the reaction SiCl2* → SiCl* + Cl* on Si-terminated TaSi2(10-12)
functional: optB88-vdW//rev-vdW-DF2
remark: the same calculation in rev-vdW-DF2 missed its lab check; the saddle is mainly another motion than the bond's breaking
activation barrier from the adsorbed reactant: 0.32 eV
energy of the transition state relative to the gas-phase reactant: -1.65 eV

the reaction AlBrI* → AlBr* + I* on Al/Sc-terminated Al3Sc(111)
functional: optB88-vdW//rev-vdW-DF2
remark: this method puts whole depositions too far uphill
reaction energy (each species adsorbed separately): -0.19 eV

Cu6BaAs2 (space group P4/mmm)
functional: r2SCAN
lattice constant a: 4.155 Å
lattice constant c: 8.809 Å

gaseous tris(acetylacetonato)cobalt (Co(acac)3), O atom (bonded to C and Co; one of 6 alike), gas phase, single molecule
functional: PBEsol ΔSCF on r2SCAN+rVV10 geometries
core-level O 1s binding energy (from the vacuum level, calibrated to one measured line): 536.76 eV
core-level O 1s binding-energy shift (relative to O bonded to 2 H in gaseous H2O): -3.14 eV

gas-phase ion-pair formation e⁻ + GeCl2(NCMe) → GeCl(NCMe)⁺ + Cl⁻ + e⁻, NCMe: acetonitrile
functional: r2SCAN-D4//ωB97X-D3(BJ)
remark: not checked against measurements
thermochemical threshold energy at 0 K: 6.53 eV

clean NiSi(010) (Pnma setting, b the shortest axis), Cl atom (in Cl4Si2; bonded to Si, and to Si of the surface) of reacted Si2Cl6 (split into Cl4Si2 (on Ni and Si) and 2 × Cl (on Si)), adsorption density 0.89 nm⁻²
functional: r2SCAN on r2SCAN+rVV10 geometries
remark: the thin slab distorts; the surface is metastable, as it has a lower form; other products may be lower
Bader charge of Cl (ground state): -0.74 e
Bader charge of Cl (with the core hole, counting its charge): -0.12 e
adsorbate's gain of Bader electrons with the core hole (which overstates the charge transfer): 0.67

ionization of [WO2(C2H4O2)(OH)2(H2O)] in water to its conjugate base [WO2(C2H3O2)(OH)2(H2O)]⁻ and H⁺, ligand, in any protonation state: acetate
functional: r2SCAN-D4/SMD//B3LYP-D4 with no outer waters and a literature proton hydration energy
remark: the same calculation in ωB97M-V/SMD missed its lab check; the method's mean absolute error on like measurements is 4.0 log units
pKa at 25 °C: 1.6

Ge(100)-(2×1) with coadsorbed OH and H (one pair per dimer, all OH along one edge of the dimer row), band of the antisymmetric Hf-N stretch of N bonded to two C and Hf (mixed with the rock of CH3 bonded to N; skeletal bend at N bonded to two C and Hf; one mode per cell) at the reacting site after the step O-H* + Hf(NEtMe)4 → O-Hf(NEtMe)3* + HNEtMe, in-plane cell area of 1.3 nm²
functional: rev-vdW-DF2
remark: not checked against measurements; the product may have lower forms
infrared intensity (per cell, field normal to the surface): 0.2 km/mol

IGZO (space group R3m), Re incorporated on the Ga sublattice (Re_Ga), chemical potentials referenced to the elemental phases
functional: r2SCAN with HSE06 band edges
remark: not checked against measurements
formation energy with Fermi level in mid gap: 2.11 eV
most stable charge with Fermi level in mid gap: 2 e

transformation of CH3C(O)OOH plus SiH(SiH3)2(OSiH3) into CH3COOH plus SiH(SiH3)(OSiH3)2 under aqueous conditions, pure water as a continuum only, non-dissociated solutes at 1 mol/L
functional: PBE0-D3(BJ)/SMD//B3LYP-D4
remark: checked against only a few measurements
Gibbs energy of reaction at 25 °C: -502.1 kJ/mol

baddeleyite-type hafnium dioxide, H at an interstitial site adjacent to N incorporated on the O sublattice (H_i–N_O), charge +1, spin 1/2, on the O site with 3 Hf at a mean 2.08 Å, about C1 symmetry, nucleus: O with 4 Hf at 2.15 to 2.29 Å, 2.57 Å from the atom with the most spin
functional: HSE06
remark: this charge is never the stable one
principal ¹⁷O hyperfine value (smallest in size): -1.92 MHz
principal ¹⁷O hyperfine value (middle in size): -2.02 MHz
principal ¹⁷O hyperfine value (largest in size): -21.1 MHz
core-polarization part of the isotropic ¹⁷O hyperfine coupling: 5.12 MHz

2nd intermediate in Si-O cleavage with OH⁻(aq) as the etching species and the SiF3-OSi(OSiH3)3 cluster standing in for SiO2, 3 further explicit waters, etchant at 1 mol/L, associative path; at this point: adduct
functional: B3LYP-D4/C-PCM
Si-O distance (bond to the leaving group): 1.729 Å

transition state of the gas-phase ligand exchange Ru(C2H5)Cp(CO)2 + AlCl3 → Ru(C2H5)Cl(CO)2 + AlCpCl2, step 1 of 2 along the singlet reaction coordinate
functional: ωB97X-D3(BJ)
Ru-C distance (bond that the reaction breaks): 2.27 Å
Ru-C Mayer bond order (bond that the reaction breaks): 1.05
Al-Cl distance (bond that the reaction breaks): 2.15 Å
Al-Cl Mayer bond order (bond that the reaction breaks): 0.91
Ru-Cl distance (bond that the reaction forms): 2.79 Å
Ru-Cl Mayer bond order (bond that the reaction forms): 0.30

amorphous In-Ga-Zn oxide (In:Ga:Zn = 3:1:2), O atom (bonded to 3 In and 1 Zn at 2.01 to 2.28 Å), defect-free, quenched sample 4
functional: r2SCAN
remark: such values missed their lab check; a learned potential made the glass
quadrupole coupling C_Q of ¹⁷O: -2.80 MHz
field-gradient asymmetry η: 0.29

Ge-Si bond-breaking step in wet etching of SiGe (modeled by the GeH3-SiH3 cluster) by liquid water, extra explicit H2O: 3, medium: pure water, mechanism: direct with no adduct
functional: LC-ωPBE-D3(BJ)/SMD//B3LYP-D4
remark: this method missed its lab check; the change with temperature is unreliable; ωB97M-V's barriers for Ge and SiGe are far above those from measured etch rates
log10 of the Eyring rate per bond in s⁻¹ (80 °C, in pure water): -18.9
log10 of the Eyring rate per bond in s⁻¹ (160 °C, in pure water): -14.2

bare Ru(0001) versus amorphous Al2O3 with 7.2 F per nm², initial uptake of tricarbonyl(trimethylenemethane)ruthenium with no inhibitor, precursor at 10 Pa
functional: transition-state theory on optB88-vdW//r2SCAN+rVV10 (no better than guessing on published processes)
remark: r2SCAN+rVV10 missed its lab check on sticking probabilities; first steps on ideal surfaces, not a film's selectivity; one patch of a glass that a learned potential made; the slab has a lower form; this approach missed its lab check on selectivity; uptake on Ru(0001) may be too high
log10 of the uptake rate on Ru(0001) over that on fluorinated Al2O3 (150 °C): 10.4
log10 of the uptake rate on Ru(0001) over that on fluorinated Al2O3 (250 °C): 9.3
log10 of the uptake rate on Ru(0001) over that on fluorinated Al2O3 (350 °C): 8.6

amorphous multicomponent oxide with In, Ga and Zn cations in a mole ratio of 4:2:3, O atom (bonded to 3 In and 1 Zn; 2.64 Å from the defect) at interstitial H (charge -1; as H on metal; nearest metals In at 2.0 Å, In at 2.0 Å, In at 2.3 Å, Zn at 3.0 Å and Zn at 3.0 Å)
functional: r2SCAN
remark: such values missed their lab check; a learned potential made the glass; usually not the lowest form at this charge; includes a lasting rearrangement of the glass
quadrupole coupling C_Q of ¹⁷O: -3.05 MHz
field-gradient asymmetry η: 0.63

N on O's site in amorphous Ga-Zn oxide (Ga:Zn = 1:2), at an O site originally bonded to Ga at 1.87 Å, Zn at 1.99 Å, Zn at 2.20 Å, Zn at 2.21 Å
functional: DD-PBE0
remark: a learned potential made the glass; not checked against measurements, and a related check on crystals missed; a single hole may be bound too weakly; one site in one model
transition level below conduction band (+1/0): 2.32 eV
transition level below conduction band (0/-1): 1.57 eV
transition level above valence band (+1/0): 1.45 eV
transition level above valence band (0/-1): 2.20 eV

4H-SiC (space group P63mc), Ge on C's site, 4H polytype, hexagonal (h) C site, charge +2, 2 unpaired electrons, no free-carrier scattering, 1e20 defects/cm³, averaged over directions
functional: r2SCAN + T-matrix and Boltzmann transport
remark: this method missed its lab check on dopants that give free carriers; the defect's scattering is probably a little low; leaves out scattering by the defect's spin or reorientation; rough, as its electronic state depends on the k-points; the force constants are rough; sensitive to a small gap between the defect's levels
lattice thermal conductivity at 300 K (with only the defect's force-constant change): 160 W/(m K)

OH-terminated α-cristobalite SiO2(101), 4.9 single SiOH/nm², reaction O-SiH(NMe2)2* + H → O-Si(NMe2)2* + H2 (hydrogen abstraction by a radical; following O-H* + SiH(NMe2)3 → O-SiH(NMe2)2* + HNMe2; the grafted Si is bonded to one O of the surface), A = 1.63 nm² per surface cell
functional: transition-state theory on ωB97M-V//r2SCAN+rVV10 with a CCSD(T) cluster correction
remark: not checked against measurements
log10 of the rate of crossing the barrier in s⁻¹ (from the gas at 1 Torr, per free site, 100 °C): 3.2
log10 of the rate of crossing the barrier in s⁻¹ (from the gas at 1 Torr, per free site, 200 °C): 3.7
log10 of the rate of crossing the barrier in s⁻¹ (from the gas at 1 Torr, per free site, 300 °C): 4.1
log10 of the rate of crossing the barrier in s⁻¹ (from the gas at 1 Torr, per free site, 400 °C): 4.4

gaseous OsH3⁺, triplet, cation of: osmium trihydride
functional: ωB97X-D3(BJ)
zero-point energy: 0.507 eV

ZrO2 (monoclinic, P21/c), epitaxially strained to the (101) plane of the polar phase at +2% biaxial strain, in its own lowest-energy orientation
functional: PBEsol
remark: not checked against measurements
shortest edge of the pseudocubic cell: 5.021 Å
middle edge of the pseudocubic cell: 5.113 Å
longest edge of the pseudocubic cell: 5.152 Å

diamond cubic elemental silicon, Sn substitutional adjacent to a N substitutional (Sn_Si–N_Si), charge -1, Cs but nearly C3v symmetry, atom: the defect's N, with 3 Si as neighbours
functional: r2SCAN
single-atom (Einstein) wavenumber (stiffest axis, with all other atoms held): 606 cm-1
single-atom (Einstein) wavenumber (middle axis, with all other atoms held): 589 cm-1
single-atom (Einstein) wavenumber (softest axis, with all other atoms held): 255 cm-1

bare TiN(100), reaction MoO2Cl2 → MoO2Cl* + Cl* at a full inhibitor layer of pivalic acid (bound by tBuCOOH → C5H9O2* + ½ H2; 3.9 per nm²), 1.78 nm² cell
functional: r2SCAN+rVV10
remark: its electronic state is in doubt; the reference layer relaxed to a lower form
Bader charge of the reacting Ti atom at the transition state: 1.94 e
Bader charge of the reacting Mo atom at the transition state: 2.22 e
Bader charge of the reacting Cl atom at the transition state: -0.70 e

tetragonal (P42/nmc) ZrO2 doped with 12.5 at.% Sn (cation basis), fully relaxed, single Zr28Sn4O64 SQS
functional: r2SCAN
remark: not checked against measurements
computed band gap (counting any defect levels): 4.43 eV

hydrogen interstitial (H_i) in amorphous In2O3, independent structural model 3 with 180 atoms
functional: DD-PBE0 + transition-state theory with r2SCAN prefactors
remark: a learned potential made the glass; the activation energy is too high, to judge by measurements
log10 of the defect's diffusivity in cm²/s (charge +1, at 100 °C): -18.6
log10 of the defect's diffusivity in cm²/s (charge +1, at 200 °C): -15.0
log10 of the defect's diffusivity in cm²/s (charge +1, at 300 °C): -12.7
log10 of the defect's diffusivity in cm²/s (charge +1, at 400 °C): -11.0

bond scission of adsorbed ZnCl2 that gives ZnCl* and Cl* on nickel (111)
functional: rev-vdW-DF2
Zn-Cl distance in the transition state (breaking bond): 2.49 Å
magnitude of the transition state's imaginary frequency (rigid slab): 43 cm-1
net Bader charge on the adsorbate in the transition state: -0.40 e
zero-point correction to the forward barrier: -0.01 eV

bare Ru(0001) surface, reaction HfCp(NMe2)3 → C11H22HfN3* + H* (by C-H scission; HfCp(NMe2)3 = (cyclopentadienyl)tris(dimethylamido)hafnium) at a full inhibitor layer of benzenethiol (bound by PhSH → C6H5* + S* + ½ H2; 1.9 per nm²), less one molecule per cell,, A = 1.57 nm² per cell
functional: r2SCAN+rVV10
Bader charge of the reacting Ru atom at the transition state: 0.07 e
Bader charge of the reacting C atom at the transition state: -0.32 e
Bader charge of the reacting H atom at the transition state: -0.01 e

Mn in place of one Ir atom 2.2 Å below the stepped Ir(211) surface
functional: rev-vdW-DF2
remark: this method missed its lab check on pure metals; its moment differs between functionals, so its structure may too
substitution energy (Mn taken from a free Mn atom, Ir returned to solid Ir): -4.75 eV
segregation energy (from the like site 4.6 Å deep, negative if this site is favored): -0.31 eV

gas-phase dissociative electron attachment e⁻ + Si(iBu)Cl3 → SiCl3 + iBu⁻
functional: ωB97M-V//ωB97X-D3(BJ)
remark: not checked against measurements
thermochemical threshold energy at 0 K: 3.90 eV

an isolated pair of neutral Ti and V atoms, lowest electronic state found, relative to the separate atoms
functional: scalar-relativistic ωB97M-V
remark: not checked against measurements
interaction energy (1.8 Å apart): -0.382 eV

NH(ads) on Mo(111), in-plane cell area 1.2 nm²
functional: rev-vdW-DF2
remark: the surface itself rearranges; at best metastable in rev-vdW-DF2
work function (15.0 per nm²): 3.53 eV
mean Bader charge per adsorbate (15.0 per nm²): -0.84 e